Task: estimate the DFT (LDA) result for Y-doped wurtzite GaN with Y on 33.3% of cation sites ((0001) film at -2% biaxial strain, one quasi-random Ga32Y16N48 cell, uniform polarization reversal through the layered hexagonal structure).
Answer: half of the polarisation reversal 2P_s along the c-axis 119.2 μC cm⁻²

Task: estimate the r2SCAN + T-matrix and Boltzmann transport result for a H dopant on a C site in β-silicon carbide (neutral, 1 unpaired electron, H relaxed off the site, 1e20 defects/cm³) (remark: this method missed its lab check; leaves out scattering by the defect's spin or reorientation; may not be converged in the phonon mesh).
Answer: κ_lat at 300 K with the defects modeled as pure mass disorder 480 W/mK and κ_L (300 K, defect IFC perturbation only) 182 W/mK

Q: What does DFT-r2SCAN give for the complex formed by two interstitial hydrogen atoms in ruthenium (Ru) in P63/mmc (96-site supercell) (remark: not checked against measurements)?
A: The maximum binding energy among the configurations examined (attraction positive) is 0.006 eV.

Q: What does ωB97M-V//ωB97X-D3(BJ) give for the gas-phase dissociative electron attachment e⁻ + Mo(CO)4(NMe3) → Mo(CO)3(NMe3)⁻ + CO (remark: not checked against measurements)?
A: The 0 K thermochemical limit for the reaction is 0.92 eV.

Q: What does r2SCAN-D4//ωB97X-D3(BJ) give for the product complex of the vapor-phase ligand redistribution NbBr5 + AlH3 → NbHBr4 + AlH2Br (singlet) (remark: not checked against measurements)?
A: The relative enthalpy at 298 K (vs. separated reactants) is -169.1 kJ mol⁻¹.

Q: What does HSE06+D3(BJ)//r2SCAN+rVV10 give for W_6 on single-layer MoTe2 (lowest form found, unreacted with the surface) (remark: the same calculation in r2SCAN+rVV10 missed its lab check; an atom lies within the surface; includes the cost of raising sunken adatoms to the surface; rests on an intact structure that is metastable against reacting with the surface)?
A: The binding energy per atom relative to isolated adatoms (positive = bound) is -0.64 eV.

Q: What does r2SCAN+rVV10 give for the reaction H* + H* → H2(g) (recombinative desorption) with one atom from each of two neighbouring top atoms that aren't dimerised (GeH-H and GeH-H) on Ge(001)-(2×1)-H surface with the in-plane lattice strained +1.5% from its unstrained value (2.64 nm² cell) (remark: this method missed its lab check on barriers; a lower path may exist)?
A: The activation energy is 2.05 eV and the activation energy of the reverse reaction starting from the adsorbed products is 2.07 eV.

Task: estimate the PBEsol (partly with r2SCAN force constants) + T-matrix and Boltzmann transport result for a P dopant on an Al site in sapphire (alumina) (charge +2, no free-carrier scattering, averaged over directions) (remark: the same calculation in r2SCAN missed its lab check on dopants that give free carriers; the defect's scattering is probably a little low).
Answer: defect concentration at which κ_latt(300 K) is 10% below its defect-free value 9.6e+19 cm^-3

Task: estimate the DFT-r2SCAN result for interstitial F in a stack of monoclinic HfO2(010) between TiN(001) electrodes (9.2 Å from the electrode's outer plane at interface 1, in the monoclinic HfO2, 9.4×10¹³ per cm²) (remark: one site in one model; the defect moves or rebonds away from this site; includes a wider rearrangement of the stack; only one void was searched; not checked against measurements).
Answer: formation energy at the Fermi energy of the electrode, using the F2 molecule as the chemical potential reference -3.33 eV

Task: estimate the r2SCAN-D4//ωB97X-D3(BJ) result for the reactant complex of the gas-phase reaction Hf(CH3)2Cp2 + HOSiH2OSiH2OH → Hf(OSiH2OSiH2OH)(CH3)2Cp + CpH (singlet; second reactant: a molecular model of a pair of neighbouring silanols; surface modeled: silica) (remark: not checked against measurements).
Answer: relative enthalpy at 298 K (vs. separated reactants) -27.8 kJ mol⁻¹

Task: estimate the DD-PBE0 on HSE06 geometries result for Al on Si's site next to Au on Si's site in diamond cubic Si in Fd-3m (charge +1, spin 1/2, about Cs symmetry, nucleus: Si with 4 Si at 2.35 to 2.36 Å, 3.77 Å from the atom with the most spin).
Answer: ∫(ρ↑ − ρ↓) dV over the atom's Voronoi cell 0.020 electrons

Q: What does scalar-relativistic r2SCAN give for a two-atom system of uncharged N and Se in free space (lowest electronic state found)?
A: The highest occupied one-electron energy level at an internuclear separation of 1.5 Å is -4.80 eV.

Q: What does r2SCAN+rVV10//rev-vdW-DF2 give for the CH3Cl* → CH3* + Cl* step on the Al-terminated γ-TiAl(110) slab (remark: the same calculation in rev-vdW-DF2 missed its lab check; the energy of spin polarization is rev-vdW-DF2's; the program warned about an electronic state; the slab's lower magnetic state isn't used)?
A: The intrinsic activation energy of the surface step, from the adsorbed reactant is 0.92 eV and the saddle-point energy with respect to the gaseous reactant is 0.57 eV.

Q: What does RPBE on PBEsol geometries give for Zn_Mo at the 1/2⟨111⟩ edge dislocation in molybdenum (Mo) in Im-3m (Burgers vector 1/2⟨111⟩, line along ⟨112⟩, glide plane (110), one defect per 7.7 Å of line) (remark: the same calculation in r2SCAN missed its lab check in other metals)?
A: The dislocation binding energy E_b (E_b > 0 means attraction) is 0.70 eV.

Q: What does PW6B95-D3(BJ)//ωB97X-D3(BJ) give for the gas-phase reaction Hf(CH3O)3Cp + SiH3OH → Hf(OSiH3)(CH3O)2Cp + CH3OH (second reactant: a molecular model of a lone silanol, in its smallest model; surface modeled: silica) (remark: not checked against measurements)?
A: The H(products) − H(reactants) at 298 K is -25.2 kJ mol⁻¹.

Task: estimate the PBE0-D3(BJ)//ωB97X-D3(BJ) result for gaseous CoOF (name: fluorooxocobalt) (remark: not checked against measurements).
Answer: VEA 2.50 eV, adiabatic electron affinity 2.52 eV and vertical electron detachment energy of the anion 2.62 eV

Q: What does optB88-vdW//rev-vdW-DF2 give for the ligand dissociation Al(N(CH3)2)2Br(ad) → Al(N(CH3)2)Br(ad) + N(CH3)2(ad) on Al3Ti(110) (Al-terminated) (remark: this method puts whole depositions too far uphill)?
A: The ΔE_r (each adsorbed species calculated separately) is 0.04 eV.

Q: What does DFT-r2SCAN give for interstitial Mo in Pb2ZrTiO6 in R3m (remark: this charge state isn't settled)?
A: The shortest Mo–O bond length, q = +6 is 1.85 Å, the shortest Mo–O bond length, q = +5 is 1.90 Å, the shortest Mo–O bond length, q = +4 is 1.96 Å, the shortest Mo–O bond length, q = +3 is 2.05 Å, the shortest Mo–O bond length, q = +2 is 2.08 Å and the shortest Mo–O bond length, q = +1 is 2.13 Å.

Task: estimate the PBEsol at r2SCAN's lattice result for Mg on Al's site next to N on O's site in rhombohedral LaAlO3 in R-3c (charge +3, C1 symmetry, local vibrational mode: the highest of 2 found about its light atoms, mainly a stretch of O-N) (remark: its lab check passed, but had no case like this; the defect has a further local mode, which wasn't calculated).
Answer: harmonic frequency 1078 cm-1

Task: estimate the r2SCAN+rVV10 result for Sb adsorbed on free-standing single-layer 2H-MoS2 (remark: not checked against measurements).
Answer: binding energy of the free neutral atom to the sheet (positive if bound) 0.28 eV

Task: estimate the ωB97X-D3(BJ) result for gaseous allyl (name: allyl radical).
Answer: shortest bond distance r(C–H) 1.083 Å, max. C-H bond distance 1.088 Å and C–C bond distance 1.381 Å

Task: estimate the ωB97X-D3(BJ) result for the oxidative addition reaction Co(CO)2(NO) + HCl → CoHCl(CO)2(NO) in the gas phase (remark: spin-contaminated; the path may end in a higher isomer of the product).
Answer: Cl···H distance for the cleaved bond in the product 3.71 Å, BO_Mayer(Cl–H) of the broken bond in the product 0.03, length of the new cobalt–chlorine bond in the reaction product 2.25 Å, Mayer bond order of the new Co-Cl bond in the product 0.86, length of the new cobalt–hydrogen bond in the reaction product 1.47 Å and Mayer bond order of the new Co-H bond in the product 0.81

Task: estimate the RPBE at r2SCAN's lattice result for a vacant Si site neighboring a F dopant on an O site in alpha-quartz silica (charge 0, C1 symmetry, local vibrational mode: the highest of 2, mainly a stretch of O-O, in a phonon gap) (remark: its lab check passed, but had no case like this).
Answer: harmonic frequency 908 cm-1

Task: estimate the ωB97X-D3(BJ) result for gaseous PdCp(allyl)⁻ (doublet, rearranged, anion of: (allyl)(cyclopentadienyl)palladium).
Answer: ZPE 4.092 eV